Calculated properties

compound; symmetry; functional; result
Hf3In; I4/mmm; r2SCAN; "unscreened plasma energy of free electrons 3.61 eV; least unscreened plasma energy over polarisations 2.29 eV; lowest plasmon 16.15 eV; sunlight absorbed by an opaque piece 43 %; daylight through a 10 nm film 20 %; width of hyperbolic range 0.00 eV"
Ni4Cu; Immm; r2SCAN; "permittivity at 633 nm (ε1) -13; permittivity at 633 nm (ε2) 20"
HfPd5Al; P4/mmm; r2SCAN; "mean Bader charge (Hf) 1.85 e; mean Bader charge (Pd) -0.76 e; mean Bader charge (Al) 1.97 e"
BiLaCs2Se4; No. 10; HSE06; theoretical band gap 2.30 eV
Ni9In2Ga; P4/mmm; r2SCAN; bulk modulus 181 GPa
GaAgTi4C2; No. 194; r2SCAN; volume 13.9 Å³/atom
ordered VFeCoGa0.5Al0.5; No. 115; r2SCAN; volume 11.8 Å³/atom
ordered Cs0.5K0.25Na0.25H; No. 10; r2SCAN shifted to the HSE06 gap; "onset of direct absorption at 1 per μm 3.41 eV; theoretical onset above band gap 0.23 eV; onset of direct absorption at 10 per μm 3.90 eV; direct absorption at 589 nm 0.00 per μm; efficiency of an ideal solar cell 0.5 μm thick by direct absorption 1.9 %"
Zr6CI12; R-3; r2SCAN+rVV10; "mean Bader charge (Zr) 1.61 e; mean Bader charge (C) -2.53 e; mean Bader charge (I) -0.60 e"
AsTe2; No. 4; r2SCAN; r2SCAN gap without the coupling 0.14 eV
C16H20Gd2O20S2; P-1; r2SCAN+rVV10; "elastic constant (C24) 2.3 GPa; elastic constant (C25) -3.1 GPa; elastic constant (C26) 2.5 GPa; elastic constant (C34) -4.6 GPa; elastic constant (C35) -5.9 GPa; elastic constant (C36) 2.8 GPa"
Al3Cu2CoHf3; No. 189; r2SCAN; volume 15.8 Å³/atom
SrRh3Si2; P6/mmm; r2SCAN; "absorption of a small sphere in water (400 to 700 nm) 23 μm²/μm³; absorption of a small sphere in water (700 to 1350 nm) 4.1 μm²/μm³"
Cm(SO4)Cl; P21/c; r2SCAN; formation energy -2.31 eV/atom
Ba2UO2N2; I4/mmm; r2SCAN + spin-orbit coupling; "valence spin splitting 0.00 meV; valence spin splitting coefficient α 0.00 eV Å; conduction spin splitting 0.00 meV; conduction spin splitting coefficient α 0.00 eV Å"
Au3Ir2Hf3; No. 189; r2SCAN; volume 18.3 Å³/atom
BiAu2Er5; No. 140; r2SCAN; "electrons per atom (filled shells, Er 5d) 2.1; band centre from the Fermi level (filled shells, Er 5d) -1.93 eV; electrons per atom (filled shells, Au 5d) 9.5; band centre from the Fermi level (filled shells, Au 5d) -5.26 eV; electrons per atom (filled shells, Bi 6s) 1.6; band centre from the Fermi level (filled shells, Bi 6s) -11.38 eV"
Al2Rb2Sb3; No. 12; r2SCAN+rVV10; formation energy -0.40 eV/atom
ZnAu2Nb; No. 123; r2SCAN; "unscreened plasma energy of free electrons 7.11 eV; least unscreened plasma energy over polarisations 5.53 eV; lowest plasmon 11.91 eV; plasmonic quality −ε1/ε2 at 633 nm 0.24; sunlight absorbed by an opaque piece 33 %; daylight through a 10 nm film 30 %"
Rb2Ge2Se5; No. 15; r2SCAN+rVV10 shifted to the HSE06 gap; "refractive index at long wavelengths 2.24; electronic permittivity 5.03; refractive index at 589 nm 2.41; birefringence at long wavelengths 0.036; birefringence at 589 nm 0.055; onset of direct absorption at 1 per μm 2.76 eV"
Pd3Co2; No. 166; r2SCAN; volume 13.5 Å³/atom
CuS2O5; C2/c; r2SCAN+rVV10; distance to the next valence band of its spin 0.00 eV
SnSrBa2O; No. 74; r2SCAN+rVV10; "quadrupole coupling size (O) 1.32 MHz; highest NQR line (O) 0.397 MHz"
Sr2V2O13Se3; No. 14; r2SCAN shifted to the HSE06 gap; "refractive index at long wavelengths 1.90; electronic permittivity 3.61; refractive index at 589 nm 1.95; birefringence at long wavelengths 0.127; birefringence at 589 nm 0.142; Abbe number 27"
Ba3VO5; P4/ncc; r2SCAN+U; "electrons per atom (filled shells, Ba 5p) 5.8; band centre from the valence band top (filled shells, Ba 5p) -13.05 eV; electrons per atom (filled shells, V 3d) 3.1; band centre from the valence band top (filled shells, V 3d) -4.36 eV; electrons per atom (filled shells, O 2p) 5.1; band centre from the valence band top (filled shells, O 2p) -4.01 eV"
C12H14N2O3S; No. 2; r2SCAN+rVV10; "elastic constant (C44) 7.3 GPa; elastic constant (C55) 5.2 GPa; elastic constant (C66) 5.0 GPa; elastic constant (C14) -0.1 GPa; elastic constant (C15) 1.7 GPa; elastic constant (C16) 0.4 GPa"
VBiCaO5; No. 61; r2SCAN shifted to the HSE06 gap; "refractive index at long wavelengths 2.07; electronic permittivity 4.27; refractive index at 589 nm 2.13; birefringence at long wavelengths 0.014; birefringence at 589 nm 0.017; Abbe number 24"
La4AsSeS2; No. 10; r2SCAN+rVV10; elastic constant (C46) 27.5 GPa
La4ZnAl2; R-3m; r2SCAN; "colour CIELAB (L*) 79; colour CIELAB (a*) 4; colour CIELAB (b*) -5; colour CIELAB (C*) 6"
Cu5Ni; No. 38; r2SCAN; "nearest neighbours (Cu–Cu) 2.48 Å; nearest neighbours (Ni–Cu) 2.48 Å"
Zn6Nd2Ge3; No. 189; r2SCAN; "reflectance (450 nm) 61 %; reflectance (550 nm) 60 %; reflectance (633 nm) 60 %; reflectance (650 nm) 60 %"
Au2GaBi2; C2/m; r2SCAN; "mean Bader charge (Au) -0.68 e; mean Bader charge (Ga) 0.60 e; mean Bader charge (Bi) 0.38 e"